W2O5 [C2/c], (111) surface / r²SCAN / surface formation energy 1.12 J/m2
Hf3CsTe3 (11-20) surface [P63/m, No. 176] / r2SCAN+rVV10 / surface formation energy 0.28 J/m2
Al7CuZr4 (0001) surface [P-3m1, No. 164] / r²SCAN / surface formation energy 1.62 J/m2
SnNi2Co2Mn2Ge (1 1 2) surface [P-4m2, No. 115] / r²SCAN / surface formation energy 1.58 J/m2